c-BN, N-site O next to N-site O, charge state 0, Cs symmetry by r²SCAN => average distance to 3 neighbouring B atoms from the defect O whose closest B is nearer 1.479 Å, average O–B bond length (3 bonds) for the defect O atom farther from its nearest B 1.541 Å, net spin magnetic moment 0 μ_B